Simulation summary

## CuPtYLa in Amm2, orthorhombic
r2SCAN meta-GGA results
number of electrons in occupied 5d states per Pt atom: 9.0
occupied Pt 5d band center relative to the Fermi level: -3.51 eV
number of electrons in occupied 3d states per Cu atom: 9.7
occupied Cu 3d band center relative to the Fermi level: -3.26 eV

## CuSb₃P₆O₂₄ in R3, rhombohedral
r2SCAN meta-GGA results
depth of the opposite-spin VBM below the overall VBM: 0.08 eV
energy of the other spin channel's band edge above the conduction band minimum: 2.08 eV

## Ag₂Mg₃Y₂ in C2/m, monoclinic
r2SCAN meta-GGA results
spectral extent of optical hyperbolicity: 0.00 eV
absorptive part ε_2 of the interband dielectric function averaged from 800 to 2500 nm: 41

## ScMgPd in Cmcm
r2SCAN meta-GGA results
shear modulus G: 32.1 GPa
elastic modulus: 85.9 GPa
negative ratio of transverse to axial strain: 0.34
crystallographic density D_x: 5.13 g/cm3
bulk modulus B: 87.0 GPa
universal anisotropy index A^U: 0.41

## CoICl in Pna2₁, orthorhombic
r2SCAN+U+rVV10 results
energy above hull (E_hull): 59 meV atom⁻¹
crystallographic density D_x: 3.99 g/cm3
formation energy with SOC: -0.600 eV/atom

## Ca₂SrBa in Cmcm, orthorhombic
r2SCAN meta-GGA results
ΔH_f: -0.01 eV/atom

## ScIr6Ga5 in Immm
r2SCAN meta-GGA results
real part of the dielectric function at 633 nm: 6.6
absorptive part ε_2 of the complex permittivity for 633 nm light: 18

## InMg₂Sr₆ in Fmmm, orthorhombic
r2SCAN meta-GGA results
average QTAIM atomic volume of Sr: 32.0 Å³
average QTAIM atomic volume of Mg: 62.2 Å³
average QTAIM atomic volume of In: 64.8 Å³

## CaNi5P2 in Immm
r2SCAN meta-GGA results
interband contribution to ε_2 at 3 eV: 8.0
interband contribution to ε_2 at 5 eV: 5.5

## ZrInSe₂ in P-3m1, trigonal
r2SCAN+rVV10 results
CIE L*: 69
CIELAB a* (+ red, − green): -8
CIELAB b* (+ yellow, − blue): 6
C* (CIELAB color): 10

## WK₂Br₄Cl₂ in C2/m, monoclinic
r2SCAN+U+rVV10 shifted to the HSE06 gap results
calculated energy difference ΔE (absorption onset minus band gap): 0.29 eV
photon energy hν at the 10 per micron onset of direct absorption: 3.42 eV
direct contribution to the absorption coefficient at 589 nm: 0.11 per μm
η_max of an ideal 0.5 μm thick solar cell (direct transitions only): 13.3 %

## Na₂SHI in P2₁/m, monoclinic
r2SCAN meta-GGA results
calculated band gap: 4.21 eV

## AgNbCl6 in C2/m
r2SCAN+rVV10 results
d_NN(Nb–Cl): 2.36 Å
d_NN(Ag–Cl): 2.66 Å

## TcNbP in Pnma, orthorhombic
r2SCAN meta-GGA results
d_NN(Tc–P): 2.38 Å
d_NN(Nb–P): 2.69 Å

## RhNi₅Sc₆ in Cmmm, orthorhombic
r2SCAN meta-GGA results
second-order elastic constant C11: 189 GPa
second-order elastic constant C12: 84.5 GPa
second-order elastic constant C13: 91.6 GPa
second-order elastic constant C22: 189 GPa
second-order elastic constant C23: 91.3 GPa
second-order elastic constant C33: 180 GPa

## Ca₂GeS₄ in Fddd, orthorhombic
r2SCAN+rVV10 results
B_0: 51 GPa